First-principles data

When the reaction OSiO* → SiO* + O* on Ir(111) is calculated with rev-vdW-DF2 (remark: not checked against measurements), the reaction energy with each species adsorbed separately is 0.20 eV.
We ran DFT-PBEsol on the (111) surface of silver and found that its workfunction is 4.6 eV.
We ran PBE0-D3(BJ)/SMD//B3LYP-D4 on the HF + Al(OH)2(SbH2)(H2O) reaction yielding AlF(OH)2(H2O) + SbH3 in water (un-ionized molecules at 1 M in pure water, without explicit solvation) (remark: checked against only a few measurements; the continuum hydrates HF too weakly) and found that its reaction Gibbs energy ΔrG at 25 °C is -127.7 kJ/mol.
We ran LAK on r2SCAN geometries on an O atom (bonded to 2 In, 1 Ga and 1 Zn; 3.02 Å from the defect) at an O vacancy (charge 0; the missing O was bonded to 2 In and 1 Ga; nearest metals Ga at 1.1 Å, In at 2.0 Å, In at 3.0 Å, Zn at 3.2 Å and In at 3.6 Å) in amorphous InGaZnO4 (cooled at 270 K/ps) (remark: such values missed their lab check; a learned potential made the glass; includes a lasting rearrangement of the glass) and found that its ¹⁷O QCC (C_Q) is 2.77 MHz.
We ran r2SCAN+rVV10 on the reaction RuCp2 → C10H9Ru* + H* (by C-H scission, on the surface's metal atoms; RuCp2 = bis(cyclopentadienyl)ruthenium) at a full inhibitor layer of bis(dimethylamino)dimethylsilane (bound by SiMe2(NMe2)2 → SiC4H12N* + C2H6N*; 1.1 per nm²), less one molecule per cell, on clean TiN (100) facet (1.78 nm² periodic slab model) (remark: an unconfirmed saddle) and found that its Bader atomic charge of the Ti atom taking part in the reaction, at the transition state is 1.88 e, its Bader atomic charge of the C atom taking part in the reaction, at the transition state is -0.44 e and its Bader atomic charge of the H atom taking part in the reaction, at the transition state is 0.35 e.
When a freestanding (100)-oriented antipolar Pbca HfO2 thin film with a thickness of 6 cation layers (orientation given for a 10.0 × 5.2 × 5.0 Å bulk cell, each surface carrying 1 adsorbed H2O per 26 Å²) is calculated with r2SCAN+rVV10 (remark: this method missed its lab check), the surface formation energy (mean of both faces, relative to the crystal and free H2O at 0 K) is 1.1 J m⁻² and the E_ads per H2O on the clean slab (negative if exothermic) is -2.132 eV.
We ran transition-state theory on r2SCAN+rVV10 on a single Rh adatom on uncoated AlN(10-10) (remark: this method missed its lab check on barriers) and found that its Γ_hop per path in the second easiest direction at 25 °C is 2.1e-07 s⁻¹, its Γ_hop per path in the second easiest direction at 100 °C is 0.0014 s⁻¹, its Γ_hop per path in the second easiest direction at 250 °C is 33 s⁻¹ and its Γ_hop per path in the second easiest direction at 400 °C is 8700 s⁻¹.
We ran LAK on r2SCAN geometries on 1.3×10²¹ cm⁻³ As-doped SiC (polytype 4H, P63mc, C-site dopant fraction 2.78%) (uncharged dopants in a regular array, each on a hexagonal site next to 4 silicon atoms, r2SCAN lattice as before doping, 3m symmetry at the dopant, SOC ignored) (remark: not checked against measurements; another form is close in energy, and other methods may prefer it) and found that its dopant-induced shift of the lowest CBM sublevel is -0.213 eV, its unfolded spectral weight of the lowest component of the split conduction band minimum is 81 %, its energy of the second-lowest split conduction-band-edge level in the doped crystal relative to the undoped edge is -0.007 eV and its fraction of conduction-band-edge spectral weight in the second lowest of the split levels is 14 %.